DFT results

| crystal | symmetry | case | method | remark | result |
|---|---|---|---|---|---|
| SrMg2F6 | P-31m | (11-20) surface, 7.9 Å film | GGA-PBEsol | - | surface energy 0.69 J/m2 |
| calcium chromium oxide (CaCrO3) | - | (001)-oriented film, ca. 8 Å thick, outermost oxygen exchanged for selenium | r2SCAN meta-GGA | - | density of states within about 0.2 eV of the Fermi level 0.352 states/eV per atom; spin polarisation near the Fermi level 100 %; largest spin moment on one atom 2.634 μB |
| ordered Ga0.5Al0.5P(11-20) slab | R-3m | 3.8 Å thin film | DFT-LDA | doubtful: it includes the strain energy of another functional's geometry | surface energy 0.93 J/m2 |
| intermetallic La2ZnGa3Al4 | P-4m2 | point defect Si(Ga) (5-fold site), 1 out of 12 | r2SCAN meta-GGA | - | substitution energy 0.48 eV |